Computed values

## α-cristobalite SiO₂(101) surface with 2.4 OSi(CH3)3 and 2.4 OH groups per nm², F atom (bonded to Ta; accepting an H bond from O; one of 4 alike) of intact adsorbed TaF5, coverage 0.61 per nm²
r2SCAN+rVV10 results
remark: one of several forms of this termination
d(F–Ta): 1.90 Å
d(H···A) of the H-bond accepted from O: 1.89 Å
vertical distance above the highest heavy atom of the adsorbate-free surface: -2.0 Å